Simulation summary

According to PBE0-D3(BJ), the gas-phase reaction CFCOH → CFCO + H has a reaction enthalpy at 298 K of 257.9 kJ/mol and a ΔrS(298 K, 1 bar) of 115 J/(mol K).
According to r2SCAN+rVV10, pyridine adsorbed on 4H-SiC(0001), with one H on each top Si atom (coverage 1.02 per nm², intact) has a net atoms-in-molecules (Bader) charge on the adsorbate of 0.00 e and an adsorption-induced vacuum level shift of -0.10 eV.